Calculated properties

Si vacancy defect near the (001) Si/Si$_{3}$N$_{4}$ interface, site bonded to 2 N + 2 Si, 1.1 Å into Si from interface 2 / HSE (remark: one site in one model; includes a wider rearrangement of the stack; not converged with the cell's size; this method missed its lab check) / spacing of the (q/q−1) and (q+1/q) charge transition levels, U_eff = ε(q/q−1) − ε(q+1/q), at q = +1: -2.53 eV / spacing of the (q/q−1) and (q+1/q) charge transition levels, U_eff = ε(q/q−1) − ε(q+1/q), at q = 0: 1.06 eV